KO3Cl phase II (R3m) / PBEsol / GH: 10.79 GPa / Hill-averaged Young's modulus: 26.68 GPa / elastic constant C11: 41.85 GPa / elastic constant C12: 13.04 GPa / elastic constant C13: 12.25 GPa / elastic constant C33: 14.77 GPa
CdAg (Pm-3m) / r2SCAN / mean density of states in a window of roughly ±0.2 eV centred on EF: 0.244 states/eV per atom / orientationally averaged unscreened plasma frequency: 9.322 eV / directionally averaged resistivity–mean free path product: 9.028 10⁻¹⁶ Ω m²
diamond-cubic Ge (Fd-3m) / PBEsol / Poisson's ratio from the Hill-averaged bulk and shear moduli: 0.212 / empirical-model Hv: 7.235 GPa / longitudinal acoustic velocity (polycrystalline average): 4.985 km/s / transverse sound velocity vt of the polycrystalline aggregate: 3.012 km/s / elastic Debye temperature θD: 349.4 K [measured: Poisson's ratio = 0.27 (diamond, 300 K), Vickers hardness = 780 kgf/mm² (diamond), longitudinal speed of sound = 5.41 km/s, transverse speed of sound = 3.207 km/s (cubic, 0 K), Debye temperature = 370 K (diamond)]
RbYS2 (R-3m) / PBEsol / elastic constant C13: 26.33 GPa / elastic constant C33: 83.43 GPa / elastic constant C44: 28.25 GPa / Poisson's ratio from the Hill-averaged bulk and shear moduli: 0.243 / longitudinal acoustic velocity (polycrystalline average): 4.760 km/s / transverse sound velocity vt of the polycrystalline aggregate: 2.773 km/s